Simulation summary

Calculations on one Ar atom in Si3N4 glass (min.-energy site, 1 cell, d(center–nearest atom) = 2.55 Å in pristine glass, min. contact d(Ar···N) = 2.68 Å) with r2SCAN on r2SCAN+rVV10 geometries (remark: not checked against measurements; a learned potential made the glass) yield a ΔE_sol (free gas → dissolved state, negative if exothermic) of 1.45 eV.
Calculations on one He atom in hydrogenated amorphous SiCN with 21 atomic percent hydrogen (simulated as Si46N32C26H28) (min.-energy site, 1 cell, d(center–nearest atom) = 2.52 Å in pristine glass, min. contact d(He···H) = 2.52 Å) with rev-vdW-DF2 on r2SCAN+rVV10 geometries (remark: not checked against measurements; the glass is a bond-switching model) yield a ΔE_sol (free gas → dissolved state, negative if exothermic) of -0.03 eV.
With r2SCAN+rVV10 on rescaled r2SCAN geometries, we obtain for interstitial C in Al3Sc (Pm-3m) (most stable site, C next to 4 Al and 2 Sc, C taken from diamond) (remark: not checked against measurements) a solution energy without ZPE correction of 0.96 eV.
With RPBE on r2SCAN geometries, we obtain for Si_i in NZr (Fm-3m) (remark: not checked against measurements; it pushes an atom of N off its site) an impurity formation energy of Si with μ_Si = E_bulk(Si) of 6.73 eV.
Calculations on one CO molecule in organosilicate glass (SiCOH) with CH3/Si = 1 (Si22C22O33H66 model) (min.-energy site, 1 cell, d(center–nearest atom) = 2.07 Å in pristine glass, min. contact d(O···H) = 2.52 Å) with PBE0-D3(BJ) on r2SCAN+rVV10 geometries (remark: not checked against measurements; the glass is a bond-switching model) yield a ΔE_sol (free gas → dissolved state, negative if exothermic) of -0.19 eV.
Calculations on Ni_B in B2Ti (P6/mmm) with PBEsol on r2SCAN geometries (remark: not checked against measurements; may not be converged with the cell's size) yield a heat of solution of nickel (references: bulk Ni and bulk B) of 3.06 eV.
With r2SCAN+rVV10 on r2SCAN geometries, we obtain for Sn_i in a-SiN:H ([H] = 20 at.%) (q = +1 e, Fermi level in mid-gap, arithmetic mean over the global-minimum sites of the cells) (remark: not checked against measurements; the glass is a bond-switching model; the guest binds to a flaw of the glass in some cells) an E_sol vs. bulk Sn of 2.14 eV and a solution energy relative to a free Sn atom of -1.24 eV.
With optB86b-vdW on r2SCAN geometries, we obtain for Al_Hf in HfN (Fm-3m) (remark: not checked against measurements) a heat of solution of aluminum (references: bulk Al and bulk Hf) of 2.10 eV.